BiF$_3$ (bismuth trifluoride) (P6$_3$/mmc) | AM05 | directionally averaged hole effective mass (harmonic mean) 1.695 m_0 | median of the energy distribution of optical transitions 7.475 eV
PSeSN3Cl2 (P-1), on the lattice of VSeSN3Cl2 | rev-vdW-DF2 | directionally averaged hole effective mass (harmonic mean) 0.891 m_0
Ti4N2O5 (I4cm), on the lattice of Zr4N2O5 | r2SCAN+D3(BJ)-ATM | directionally averaged hole effective mass (harmonic mean) 1.747 m_0
C$_8$H$_9$NOS (P$\bar{1}$), at 3 GPa | rVV10 | directionally averaged hole effective mass (harmonic mean) 2.056 m_0